DFT results

Calculations on HCOOH(ad) → HCOO(ad) + H(ad) on Cp/Ru(10-15) (Cp precoverage 1.8 × 10¹⁴ cm⁻²) (surface cell area 1.69 nm²) with RPBE//rev-vdW-DF2 (remark: any barrier to entering the layer is left out) yield a transition-state energy referenced to the vapor-phase reactant of -0.09 eV.
With rev-vdW-DF2, we obtain for the dissociation of SiH₃CH₃* into SiH₂CH₃* and H* on the Si-terminated C54 TiSi₂(111) surface precovered with 17.6 Ti atoms/nm² (surface cell area 1.36 nm²) (remark: this method missed its lab check on clean surfaces' barriers; the program warned about an electronic state) a transition-state energy referenced to the vapor-phase reactant of -2.17 eV.
Calculations on the reaction Si₂H₆* → 2 SiH₃* on Si-terminated NbSi₂(10-12) precovered with 7.8 CH₃O per nm² (surface cell area 1.53 nm²) with RPBE//rev-vdW-DF2 (remark: the surface itself rearranges; the barrier may be too low, as DFT didn't follow the whole path) yield a transition-state energy referenced to the vapor-phase reactant of 3.94 eV.
With optB88-vdW//rev-vdW-DF2, we obtain for the reaction Ir(MeCp)(cod)* → Ir(cyclo[CCH2CH2CHCHCH2CH2CH])(MeCp)* + H* on Ir(111) precovered with 7.4 O per nm² (1.61 nm² cell, cod: 1,5-cyclooctadiene) (remark: the same calculation in rev-vdW-DF2 missed its lab check on clean surfaces' barriers; any barrier to entering the layer is left out) a transition-state energy referenced to the vapor-phase reactant of -0.09 eV.
Calculations on the elementary step *HCOOH → *HCOO + *H on Rh(211) in the presence of 1.7 adsorbed MeCp per nm² (surface cell area 1.78 nm²) with rev-vdW-DF2 (remark: this method missed its lab check on clean surfaces' barriers; the layer has a lower arrangement that the search missed; any barrier to entering the layer is left out) yield a transition-state energy referenced to the vapor-phase reactant of -0.77 eV.
With r2SCAN+rVV10//rev-vdW-DF2, we obtain for the reaction Al(N(CH3)2)3* → Al(N(CH3)2)2* + N(CH3)2* on Al-terminated RuAl(100) precovered with 3.1 N(CH3)2 per nm² (1.61 nm² cell) (remark: the same calculation in rev-vdW-DF2 missed its lab check on clean surfaces' barriers; the layer rearranges into a higher form than its reference, and a lower one may exist; the search may have missed a lower arrangement of the layer; any barrier to entering the layer is left out) a transition-state energy referenced to the vapor-phase reactant of -1.65 eV.
Calculations on SiH₃N(CH₃)₂* → SiH₂N(CH₃)₂* + H* on Si-terminated PtSi(011) (b < a < c) with 6.3 Cl nm⁻² preadsorbed (surface cell area 1.58 nm²) with RPBE//rev-vdW-DF2 yield a transition-state energy referenced to the vapor-phase reactant of 2.50 eV.
Calculations on the conversion of adsorbed 1,3-cyclohexadiene into cyclo[CH₂CHCHCHCHCH]* and H* on Mo(110) precovered with 5.3 I/nm² (1.12 nm² cell, chd: 1,3-cyclohexadiene) with rev-vdW-DF2 (remark: this method missed its lab check on clean surfaces' barriers; the layer rearranges into a higher form than its reference, and a lower one may exist; any barrier to entering the layer is left out) yield a transition-state energy referenced to the vapor-phase reactant of -0.28 eV.
With rev-vdW-DF2, we obtain for the reaction Al(C2H5)3* → Al(C2H5)2* + C2H5* on Al/Sc-terminated Al3Sc(111) precovered with 2.5 (MeCp) per nm² (surface cell area 2.03 nm²) (remark: this method missed its lab check on clean surfaces' barriers; the layer rearranges into a higher form than its reference, and a lower one may exist; may include a further rebuilding of the surface; any barrier to entering the layer is left out) a transition-state energy referenced to the vapor-phase reactant of 0.21 eV.
With r2SCAN+rVV10//rev-vdW-DF2, we obtain for the reaction Co(CO)₃(NO)* → Co(CO)₃* + NO* on Co/Si-terminated CoSi(100) precovered with 4.3 I per nm² (surface cell area 1.17 nm²) (remark: the same calculation in rev-vdW-DF2 missed its lab check on clean surfaces' barriers; any barrier to entering the layer is left out; the slab's lower magnetic state isn't used) a transition-state energy referenced to the vapor-phase reactant of -1.52 eV.
With rev-vdW-DF2, we obtain for the reaction Si3H8* → SiH3SiH2* + SiH3* on Si-terminated tetragonal WSi2(112) precovered with 6.4 Br per nm² (1.24 nm² cell) (remark: this method missed its lab check on clean surfaces' barriers; the layer has a lower arrangement that the search missed; the surface itself rearranges; the layer rearranges into a higher form than its reference, and a lower one may exist; DFT didn't follow the whole path) a transition-state energy referenced to the vapor-phase reactant of 1.22 eV and a change in transition-state energy from the clean surface, with both energies relative to the gas of 1.26 eV.
With RPBE//rev-vdW-DF2, we obtain for the reaction SiFI3* → SiFI2* + I* on Si-terminated Mo5Si3(110) a transition-state energy referenced to the vapor-phase reactant of 0.51 eV.
Calculations on the SiHCl₃* → SiHCl₂* + Cl* step on RhSi(011) with Si termination, MnP prototype, axes b < a < c, and 10.1 F per nm² preadsorbed (surface cell area 1.58 nm²) with optB88-vdW//rev-vdW-DF2 (remark: the same calculation in rev-vdW-DF2 missed its lab check on clean surfaces' barriers; the layer has a lower arrangement that the search missed; the surface itself rearranges; counts from the reactant's rearranged layer; the top may be too high, as its layer is in a higher form than the reactant's; may include a further rebuilding of the surface) yield a transition-state energy referenced to the vapor-phase reactant of 1.38 eV.
Calculations on SiH₃Cl* → SiH₂Cl* + H* on Si-terminated IrSi(011) (b < a < c) with 8.9 Cl nm⁻² preadsorbed (surface cell area 1.57 nm²) with optB88-vdW//rev-vdW-DF2 (remark: the same calculation in rev-vdW-DF2 missed its lab check on clean surfaces' barriers; the saddle has no imaginary mode on a rigid slab; any barrier to entering the layer is left out; DFT didn't follow the whole path) yield a transition-state energy referenced to the vapor-phase reactant of 0.20 eV.
With rev-vdW-DF2, we obtain for dissociation of adsorbed SiH₃N(CH₃)₂ into SiH₂N(CH₃)₂* and H* on Si-terminated CoSi₂(111) bearing 3.6 CO per nm² (surface cell area 1.12 nm²) (remark: this method missed its lab check on clean surfaces' barriers; any barrier to entering the layer is left out) a transition-state energy referenced to the vapor-phase reactant of -0.39 eV.
Calculations on the reaction Al(CH3)2Cl* → Al(CH3)Cl* + CH3* on Al-terminated γ-TiAl(110) precovered with 8.8 Cl per nm² (surface cell area 1.37 nm²) with RPBE//rev-vdW-DF2 (remark: the layer has a lower arrangement that the search missed; the barrier may be far too high, as the path may not begin at the reactant's lowest pose; the saddle has no imaginary mode on a rigid slab; the surface itself rearranges; counts from the reactant's rearranged layer; the top may be too high, as its layer is in a higher form than the reactant's; the search may have missed a lower arrangement of the layer; may include a further rebuilding of the surface; the layer is metastable; the saddle is mainly another motion than the bond's breaking) yield a transition-state energy referenced to the vapor-phase reactant of 3.59 eV.